compound; symmetry; method; heat of formation [eV atom⁻¹]
CsMnO₄V; R3̄m, #166; r2SCAN+U; -2.34
Hf4ZrSn2Sb2; Cmcm; r2SCAN+rVV10; -0.59
As₂O₇Sr₂; C2/m, #12; r2SCAN+rVV10; -2.28
BiCl₂CuS; Cmc2₁, #36; r²SCAN; -0.73